Simulation summary

compound, space group, system, theory, result
defect chalcopyrite CdAl2Se4, I-4, +1.6% biaxial strain in the (001) plane, SevenNet-0 (machine-learned potential), "energy relative to the unstrained cell 1.568 meV/atom; mean in-plane stress, positive in tension 0.592 GPa"
orthorhombic GeIrNiSi, Pmc2₁, under uniaxial strain of -0.5% in the [010] direction, PET-OMAD-S (machine-learned potential), volume 14 Å³/atom
orthorhombic CsF₂IPb, Pmmm, -, DFT-PBE, mean electron mass 0.49 m_e
hexagonal CrGe₃La, P6₃/mmc, "+3% strain along [11-20], no Poisson relaxation", DFT-PBE, mean distance to the nearest neighbour 2.654 Å; shortest distance from Cr to its first shell of neighbours 2.519 Å; longest distance from Cr to its first shell of neighbours 2.546 Å